Calculated properties

Ga substituting for Zn in Y3Zn (space group P4/mmm) (1 in 8) was studied in SevenNet-0 (machine-learned potential), where its substitution energy equals -0.56 eV.
Within DFT (r2SCAN), a Sb dopant on a N site (site 2 of 4) in ordered Ga2.5Al0.5N2As (space group Cm) (1 in every 12 substituted) is found to have a substitution energy of 1.49 eV.
Within PET-OMat-S (machine-learned potential), a Ti dopant on a Hf site in HfFe4Pt (space group F-43m) (1 in every 4 substituted) is found to have a substitution energy of 0.26 eV.
A B dopant on a C site (site 1 of 3) in ZrTi5C6 (space group P-3m1) (1 in every 24 substituted) was studied in DFT (LDA) (remark: doubtful: it includes the strain energy of another functional's geometry), where its substitution energy equals 1.14 eV.
Within DFT (LDA), a Bi dopant on a S site in GeS2 (space group P42/nmc) (1 in every 16 substituted) (remark: doubtful: it includes the strain energy of another functional's geometry) is found to have a substitution energy of 1.41 eV.
B substituting for O in La2BiO2 (space group I4/mmm) (1 in 10) was studied in DFT (LDA) (remark: doubtful: it includes the strain energy of another functional's geometry), where its substitution energy equals 8.67 eV.
A Zn dopant on an Al site (11-fold site) in ZrPdAl5 (space group P4/mmm) (1 in every 20 substituted) was studied in MACE-MPA-0 (machine-learned potential), where its substitution energy equals 0.04 eV.
Within DFT-PBEsol, a Ga dopant on a B site (site 1 of 2) in ordered In0.5Al1.5BAs3 (space group P1) (1 in every 8 substituted) is found to have a substitution energy of -2.23 eV.
Within DFT-PBEsol, a Ti dopant on a Zr site in Cs2ZrO3 (space group Cmcm) (1 in every 6 substituted) is found to have a substitution energy of 0.41 eV.
Within DFT-PBEsol, an As dopant on a Se site in MgSe (space group P42/mnm) (1 in every 16 substituted) is found to have a substitution energy of 2.88 eV.
A S dopant on a Te site in Be3ZnTe4 (space group P-43m) (1 in every 32 substituted) was studied in PBEsol+D3(BJ) (remark: doubtful: it includes the strain energy of another functional's geometry), where its substitution energy equals -1.12 eV.
An Au dopant on a Pt site (next to 2 Co and 10 Pt) in CoPt5 (space group P-62m) (1 in every 30 substituted) was studied in DFT (r2SCAN), where its substitution energy equals 0.32 eV.